Simulation summary

Compound	Space group	Theory	Formation energy [eV per atom]	experiment
SrPb(CN$_{2}$)$_{2}$	R$\bar{3}$m, #166	r2SCAN meta-GGA	-0.45	-
NaPd3H2	P4/mmm	r2SCAN meta-GGA	-0.16	-
LaIn$_{2}$I$_{5}$	P2$_{1}$/m, #11	r2SCAN+rVV10	-1.10	-
HfMoC$_{2}$	R$\bar{3}$m, #166	r2SCAN meta-GGA	-0.52	-
AgNbCl$_{6}$	P312, #149	r2SCAN+rVV10	-1.35	-
Ca$_{4}$Ge$_{3}$Si$_{2}$O$_{14}$	P321, #150	r2SCAN meta-GGA	-2.70	-
KNO	P21/m	r2SCAN meta-GGA	-0.85	-
MgAgGe	P4/nmm, #129	r2SCAN meta-GGA	-0.08	-
MgZrN2	I41/amd	r2SCAN meta-GGA	-1.61	-
cubic perovskite PbMoO$_{3}$	-	r2SCAN meta-GGA	-1.71	-
CsBa2SnS4Cl	I4/mcm	r2SCAN+rVV10	-1.86	-
KCuHfSe$_{3}$	Cmcm, #63	r2SCAN+rVV10	-1.29	-
LaF$_{3}$	P6$_{3}$/m, #176	r2SCAN meta-GGA	-4.46	LaF3 (P-3c1): formation enthalpy = -1763.9 kJ/mol
AgHg$_{2}$PBr$_{2}$	I$\bar{4}$2d, #122	r2SCAN+D4	-0.34	-
Nb$_{8}$C$_{7}$	P4$_{3}$32, #212	r2SCAN meta-GGA	-0.69	-
Mg$_{2}$RuH$_{6}$	R$\bar{3}$, #148	r2SCAN+rVV10	-0.41	-